First-principles data

## hafnon (hafnium orthosilicate), P–Y defect pair (PSi–YHf)
DFT-r2SCAN results
energy of the lowest-lying structure found with net charge 0 and pair distance 4.65 Å, referenced to the closest pair: 0.24 eV

## baddeleyite (zirconium dioxide), Nb–Sc defect pair (NbZr–ScZr)
DFT-r2SCAN results
energy of the lowest-lying structure found with net charge 0 and pair distance 4.56 Å, referenced to the closest pair: 0.12 eV

## monoclinic gallium(III) oxide, S–S defect pair (SO–SO)
DFT-r2SCAN results
energy of the lowest-lying structure found with net charge 0 and pair distance 3.92 Å, referenced to the closest pair: -0.06 eV

## Si (silicon), Sb–Te defect pair (SbSi–TeSi)
DFT-r2SCAN results
energy of the lowest-lying structure found with net charge +3 and pair distance 3.85 Å, referenced to the closest pair: -0.35 eV
energy of the lowest-lying structure found with net charge +3 and pair distance 4.52 Å, referenced to the closest pair: -0.47 eV
energy of the lowest-lying structure found with net charge +3 and pair distance 5.45 Å, referenced to the closest pair: -0.53 eV

## rutile germania, Al–As defect pair (AlGe–AsGe)
DFT-r2SCAN results
energy of the lowest-lying structure found with net charge 0 and pair distance 4.41 Å, referenced to the closest pair: 0.22 eV

## wurtzite GaN in P63mc, B on Ga's site next to Si on Ga's site
DFT-r2SCAN results
energy of the lowest-lying structure found with net charge +1 and pair distance 4.5 Å, referenced to the closest pair: -0.11 eV

## monoclinic hafnia in P21/c, #14, Lu–vacancy defect pair (LuHf–VO)
DFT-r2SCAN results
energy of the lowest-lying structure found with net charge +1 and pair distance 3.57 Å, referenced to the closest pair: 0.30 eV
energy of the lowest-lying structure found with net charge +1 and pair distance 3.73 Å, referenced to the closest pair: 0.43 eV
energy of the lowest-lying structure found with net charge +1 and pair distance 3.92 Å, referenced to the closest pair: 0.35 eV
energy of the lowest-lying structure found with net charge +1 and pair distance 4.28 Å, referenced to the closest pair: 0.41 eV
energy of the lowest-lying structure found with net charge +1 and pair distance 4.52 Å, referenced to the closest pair: 0.38 eV
energy of the lowest-lying structure found with net charge +1 and pair distance 4.77 Å, referenced to the closest pair: 0.36 eV

## zinc-blende GaAs in F-43m, Cu on Ga's site next to S on As's site
DFT-r2SCAN results
energy of the lowest-lying structure found with net charge -1 and pair distance 4.7 Å, referenced to the closest pair: 0.44 eV

## rutile stannic oxide, Zn–Zn defect pair (ZnSn–ZnSn)
DFT-r2SCAN results
remark: Zn_Sn–Zn_Sn(-4) may not be converged
energy of the lowest-lying structure found with net charge -4 and pair distance 4.76 Å, referenced to the closest pair: -0.53 eV

## α-Al2O3 in R-3c, Y on Al's site next to Zn on Al's site
DFT-r2SCAN results
energy of the lowest-lying structure found with net charge -1 and pair distance 3.85 Å, referenced to the closest pair: 0.00 eV

## 4H-silicon carbide, carbon divacancy (VC–VC)
DFT-r2SCAN results
energy of the lowest-lying structure found with net charge 0 and pair distance 4.35 Å, referenced to the closest pair: 1.72 eV
energy of the lowest-lying structure found with net charge 0 and pair distance 4.36 Å, referenced to the closest pair: 1.79 eV

## cubic yttria, Ca–F defect pair (CaY–FO)
DFT-r2SCAN results
energy of the lowest-lying structure found with net charge 0 and pair distance 4.19 Å, referenced to the closest pair: 0.29 eV
energy of the lowest-lying structure found with net charge 0 and pair distance 4.33 Å, referenced to the closest pair: 0.25 eV
energy of the lowest-lying structure found with net charge 0 and pair distance 4.72 Å, referenced to the closest pair: 0.25 eV

## zinc-blende ZnS in F-43m, Al on Zn's site next to Cl on S's site
DFT-r2SCAN results
remark: Al_Zn–Cl_S(+2) is lower with its parts further apart
energy of the lowest-lying structure found with net charge +2 and pair distance 4.47 Å, referenced to the closest pair: -0.28 eV

## InGaZnO4 in P2/m, Li on Zn's site next to a vacancy of In, an ordered alloy
DFT-r2SCAN results
remark: Li_Zn–v_In(-4) may not be converged; Li_Zn–v_In can rearrange into a lower defect
energy of the lowest-lying structure found with net charge -4 and pair distance 4.85 Å, referenced to the closest pair: -0.32 eV
energy of the lowest-lying structure found with net charge -4 and pair distance 4.86 Å, referenced to the closest pair: -0.36 eV

## molybdenite (molybdenum disulphide) in P63/mmc, #194, P–Ta defect pair (PS–TaMo)
DFT-r2SCAN results
energy of the lowest-lying structure found with net charge -2 and pair distance 3.98 Å, referenced to the closest pair: -0.37 eV
energy of the lowest-lying structure found with net charge -2 and pair distance 4.61 Å, referenced to the closest pair: -0.63 eV
energy of the lowest-lying structure found with net charge -2 and pair distance 5.08 Å, referenced to the closest pair: -0.38 eV

## c-boron arsenide, As–Be defect pair (AsB–BeB)
DFT-r2SCAN results
energy of the lowest-lying structure found with net charge +1 and pair distance 4.78 Å, referenced to the closest pair: 0.25 eV

## cubic diamond (carbon), Mg–O defect pair (MgC–OC)
DFT-r2SCAN results
energy of the lowest-lying structure found with net charge 0 and pair distance 2.52 Å, referenced to the closest pair: 4.40 eV
energy of the lowest-lying structure found with net charge 0 and pair distance 2.95 Å, referenced to the closest pair: 4.30 eV
energy of the lowest-lying structure found with net charge 0 and pair distance 3.56 Å, referenced to the closest pair: 5.13 eV

## zinc-blende InP in F-43m, O on P's site next to Se on P's site
DFT-r2SCAN results
energy of the lowest-lying structure found with net charge +2 and pair distance 5.91 Å, referenced to the closest pair: -0.07 eV

## cubic scandia, F–Mg defect pair (FO–MgSc)
DFT-r2SCAN results
energy of the lowest-lying structure found with net charge 0 and pair distance 3.87 Å, referenced to the closest pair: 0.29 eV
energy of the lowest-lying structure found with net charge 0 and pair distance 4.0 Å, referenced to the closest pair: 0.28 eV
energy of the lowest-lying structure found with net charge 0 and pair distance 4.41 Å, referenced to the closest pair: 0.26 eV

## 2H-tungsten diselenide, P–vacancy defect pair (PSe–VW)
DFT-r2SCAN results
remark: P_Se–v_W can rearrange into a lower defect
energy of the lowest-lying structure found with net charge -1 and pair distance 4.14 Å, referenced to the closest pair: 0.27 eV
energy of the lowest-lying structure found with net charge -1 and pair distance 4.81 Å, referenced to the closest pair: 0.51 eV
energy of the lowest-lying structure found with net charge -1 and pair distance 5.28 Å, referenced to the closest pair: 0.22 eV

## Ge (germanium), B–P defect pair (BGe–PGe)
DFT-r2SCAN results
energy of the lowest-lying structure found with net charge 0 and pair distance 4.01 Å, referenced to the closest pair: 0.00 eV
energy of the lowest-lying structure found with net charge 0 and pair distance 4.71 Å, referenced to the closest pair: -0.01 eV
energy of the lowest-lying structure found with net charge 0 and pair distance 5.68 Å, referenced to the closest pair: 0.04 eV

## HfZrO4 in Pc, F on O's site next to Ti on Hf's site, an ordered alloy
DFT-r2SCAN results
energy of the lowest-lying structure found with net charge +1 and pair distance 3.55 Å, referenced to the closest pair: 0.11 eV
energy of the lowest-lying structure found with net charge +1 and pair distance 3.74 Å, referenced to the closest pair: 0.19 eV
energy of the lowest-lying structure found with net charge +1 and pair distance 4.45 Å, referenced to the closest pair: 0.18 eV
energy of the lowest-lying structure found with net charge +1 and pair distance 4.74 Å, referenced to the closest pair: 0.19 eV
energy of the lowest-lying structure found with net charge +1 and pair distance 4.77 Å, referenced to the closest pair: 0.17 eV
energy of the lowest-lying structure found with net charge +1 and pair distance 4.81 Å, referenced to the closest pair: 0.18 eV

## cubic boron nitride, C–C defect pair (CN–CN)
DFT-r2SCAN results
energy of the lowest-lying structure found with net charge -2 and pair distance 3.61 Å, referenced to the closest pair: -0.29 eV

## CdTe (cadmium telluride), Ag–As defect pair (AgCd–AsTe)
DFT-r2SCAN results
energy of the lowest-lying structure found with net charge -2 and pair distance 5.44 Å, referenced to the closest pair: -0.28 eV

## hexagonal lanthana, Hf–vacancy defect pair (HfLa–VO)
DFT-r2SCAN results
energy of the lowest-lying structure found with net charge +3 and pair distance 3.68 Å, referenced to the closest pair: 0.76 eV
energy of the lowest-lying structure found with net charge +3 and pair distance 4.59 Å, referenced to the closest pair: 0.78 eV
energy of the lowest-lying structure found with net charge +3 and pair distance 4.64 Å, referenced to the closest pair: 0.97 eV
energy of the lowest-lying structure found with net charge +3 and pair distance 5.39 Å, referenced to the closest pair: 0.64 eV

## wurtzite ZnO in P63mc, Cl on O's site next to Li on Zn's site
DFT-r2SCAN results
energy of the lowest-lying structure found with net charge 0 and pair distance 3.23 Å, referenced to the closest pair: 0.42 eV
energy of the lowest-lying structure found with net charge 0 and pair distance 3.79 Å, referenced to the closest pair: 0.46 eV
energy of the lowest-lying structure found with net charge 0 and pair distance 4.57 Å, referenced to the closest pair: 0.46 eV

## anatase (titania), F–Mg defect pair (FO–MgTi)
DFT-r2SCAN results
energy of the lowest-lying structure found with net charge -1 and pair distance 3.87 Å, referenced to the closest pair: 0.37 eV
energy of the lowest-lying structure found with net charge -1 and pair distance 4.24 Å, referenced to the closest pair: 0.40 eV
energy of the lowest-lying structure found with net charge -1 and pair distance 4.27 Å, referenced to the closest pair: 0.22 eV

## bixbyite In2O3 in Ia-3, Zr on In's site next to a vacancy of O
DFT-r2SCAN results
energy of the lowest-lying structure found with net charge +3 and pair distance 3.83 Å, referenced to the closest pair: -0.32 eV
energy of the lowest-lying structure found with net charge +3 and pair distance 4.03 Å, referenced to the closest pair: -0.43 eV
energy of the lowest-lying structure found with net charge +3 and pair distance 4.28 Å, referenced to the closest pair: -0.48 eV
energy of the lowest-lying structure found with net charge +3 and pair distance 4.3 Å, referenced to the closest pair: -0.49 eV
energy of the lowest-lying structure found with net charge +3 and pair distance 4.31 Å, referenced to the closest pair: -0.37 eV
energy of the lowest-lying structure found with net charge +3 and pair distance 4.34 Å, referenced to the closest pair: -0.36 eV